- Cr₄MgCaO₈ (space group Pmmn): PBE+U largest local magnetic moment (spin contribution) 2.920 Bohr magnetons
- MoWSeTe₃ (space group Pm): PBE+D3(BJ) density of states within about 0.4 eV of the Fermi energy 0.328 states/eV per atom
- FePtCo (space group P3m1): PET-OMat-S (machine-learned potential) E_form 0.0 eV/atom
- reidite (ZrSiO₄) (space group I4₁/a): PBE0@PBE calculated bandgap energy 7.1 eV; vs experimental value: ZrSiO4 (phase not stated): band gap = 6.5 eV